Computed values

[DFT (PBEsol)] AsBaSb in P2_1/m, #11, -0.5% axial strain in the [001] direction: E_strained − E_unstrained = 0.111 meV/atom, stress along the uniaxial loading direction (positive for tension) = -0.218 GPa
[PET-OMat-S (machine-learned potential)] Al3Co4Ge in Pmmm, #47, uniaxial strain ∥ [001]: -3%, transverse dimensions constant: E_strained − E_unstrained = 10.32 meV/atom, stress along the uniaxial loading direction (positive for tension) = -9.756 GPa
[MACE-MPA-0 (machine-learned potential)] NiOZr3 in Cmcm, #63, +2.25% biaxial strain in (010), no Poisson relaxation: E_strained − E_unstrained = 14.71 meV/atom, average in-plane stress (tensile positive) = 5.907 GPa
[PET-OMat-S (machine-learned potential)] ordered Mg0.25Cd0.75Se0.25Te0.75 in P3m1, #156, -3.6% biaxial strain in (0001), no Poisson relaxation: E_strained − E_unstrained = 25.32 meV/atom, average in-plane stress (tensile positive) = -3.550 GPa
[PET-OMat-S (machine-learned potential)] Zr3Pt2Si4 in C2/m, +1.5% biaxial strain in the (010) plane: E_strained − E_unstrained = 4.276 meV/atom, average in-plane stress (tensile positive) = 2.654 GPa
[PET-OMAD-S (machine-learned potential)] Cu3Mo13 in Amm2, #38, +0.75% shear, axes [100] and [001]: E_strained − E_unstrained = 0.227 meV/atom, shear component of the stress tensor = 0.648 GPa
[DFT (r2SCAN)] Ag3Ba2CuO4 in C2/m, #12, +1.2% equibiaxial strain in (001): E_strained − E_unstrained = 1.388 meV/atom, average in-plane stress (tensile positive) = 1.184 GPa
[DFT (r2SCAN)] ordered In0.6Al0.4Sb0.6As0.4 in Cm, #8, -2% equibiaxial strain in (001): E_strained − E_unstrained = 7.253 meV/atom, average in-plane stress (tensile positive) = -1.975 GPa
[MACE-MPA-0+D3(BJ) (machine-learned potential)] half-Heusler GePtTi in F-43m, #216, +2.4% shear, axes [001] and [110]: E_strained − E_unstrained = 2.084 meV/atom, shear component of the stress tensor = 1.601 GPa
[DFT (r2SCAN)] WS2, sheet, -0.5% biaxial strain in its plane: E_strained − E_unstrained = 0.938 meV/atom, mean in-plane 2D stress (positive = tensile) = -0.973 N/m
[DFT (r2SCAN)] lithium hexahydridoplatinate(IV) in Fm-3m, #225, +2% axial strain in the [110] direction: E_strained − E_unstrained = 0.529 meV/atom, stress along the uniaxial loading direction (positive for tension) = 1.244 GPa
[vdW-DF-cx] AgBr6Cs2Cu in I4/mmm, #139, +2% equibiaxial strain in (001): E_strained − E_unstrained = 4.745 meV/atom, average in-plane stress (tensile positive) = 1.209 GPa